Calculated properties

Q: What does r2SCAN ΔSCF on r2SCAN+rVV10 geometries give for a C atom (in a molecule with no bond to the surface; bonded to H and 2 N) of intact adsorbed imidazole on a-SiO₂ (4.1 Si-CH₃/nm²) (coverage 0.69 per nm²) (remark: not checked against measurements; one small patch, and a learned potential made the glass)?
A: The core-level C 1s binding-energy shift (relative to C bonded to H and 2 N in gaseous imidazole) is -1.39 eV, the initial-state part of the C 1s shift (relative to C bonded to H and 2 N in gaseous imidazole) is -0.42 eV and the final-state (screening) part of the C 1s shift (relative to C bonded to H and 2 N in gaseous imidazole) is -0.97 eV.